First-principles data

| Compound | Space group | System | Theory | Remark | Result |
|---|---|---|---|---|---|
| tetragonal GaZnScHf | No. 119 | on the lattice of HfTiZnGa | PBEsol | without LO-TO splitting | highest zone-center phonon 280 cm⁻¹ |
| monoclinic InRb5C2O6F2 | No. 6 | - | r²SCAN | - | density 3.873 g/cm³; mean distance to the nearest neighbour 1.949 Å; lattice constant a 7.450 Å; lattice constant b 6.006 Å; lattice constant c 7.573 Å; β of the conventional cell 117.6 ° |
| orthorhombic AgCs3O2 | No. 72 | - | rev-vdW-DF2 | doubtful: it includes the strain energy of another functional's geometry | formation energy -1.0 eV per atom |
| rhombohedral Hf3Ge3N8 | No. 166 | - | PBEsol | without LO-TO splitting | highest zone-center phonon 842 cm⁻¹ |
| hexagonal HfSe | No. 194 | - | MS-PBEl | - | formation energy -1.1 eV per atom |
| orthorhombic In4N3As | No. 25 | - | TPSS | - | density of states within about 0.2 eV of the Fermi level 0.098 states/eV per atom |
| rhombohedral CuBa2O2F | No. 166 | -1% biaxial strain in the (0001) plane | RS-DDH | - | calculated band gap 4.9 eV |
| LaNi2B2C | I4/mmm | - | PBEsol | - | formation energy -0.5 eV per atom |
| cubic Mn3V | No. 221 | - | r²SCAN | - | density 8.034 g/cm³; mean distance to the nearest neighbour 2.507 Å; lattice constant a 3.546 Å; mean distance from the Mn site to its 12 nearest neighbours 2.507 Å |
| TiNbGe | P-62m | - | PBEsol+DMFT | - | calculated band gap 0.0 eV |
| tetragonal HfNa2Cl4Br2 | No. 87 | - | AM05 | - | calculated band gap 3.6 eV |
| FePtNi | I4mm | +2.4% biaxial strain in the (110) plane, other dimensions held | r²SCAN | without LO-TO splitting | highest zone-center phonon 248 cm⁻¹ |
| rhombohedral ordered Hg0.2Zn0.8S0.2Se0.8 | No. 160 | - | HSE06 | - | volume 24 Å³ per atom |
| orthorhombic Mg2BaO3 | No. 71 | at 4 GPa | r²SCAN | - | static dielectric constant 14 |
| greenockite (CdS) | - | +1% uniaxial strain along [0001] | LDA | - | energy relative to the unstrained cell 0.541 meV/atom; uniaxial stress, positive in tension 0.718 GPa |
| TiAg | Pmma | -1.2% biaxial strain in the (010) plane | PET-OMat-S (machine-learned potential) | - | energy relative to the unstrained cell 1.845 meV/atom; mean in-plane stress, positive in tension -1.472 GPa |
| tetragonal SnCdAgCuS4 | No. 82 | - | GAM | - | calculated smallest direct gap 0.398 eV |
| rhombohedral AlIn4N4Sb | No. 160 | - | PBEsol | - | formation energy 0.0 eV per atom |
| orthorhombic ordered Mg0.75Zn0.25O | No. 65 | +1% biaxial strain in the (001) plane | evGW@r2SCAN | - | calculated smallest direct gap 6.900 eV |
| monoclinic BaGe2O5 | No. 15 | - | HSE06 | - | volume 13 Å³ per atom |
| hexagonal InScS2 | No. 194 | - | PBEsol | - | formation energy -1.4 eV per atom |
| monoclinic Rb2SeBr4I2 | No. 12 | - | optB88-vdW | doubtful | hole mass (harmonic mean over directions) 1.196 m_e |
| trigonal ordered Ga0.5Al0.5As0.5Sb0.5 | No. 156 | - | TASK | - | calculated smallest direct gap 1.491 eV |
| TaNbCo4Al6 | I4/mmm | +1% biaxial strain in the (100) plane | r²SCAN | - | density of states within about 0.4 eV of the Fermi level 0.491 states/eV per atom; energy relative to the unstrained cell 2.541 meV/atom; mean in-plane stress, positive in tension 3.102 GPa |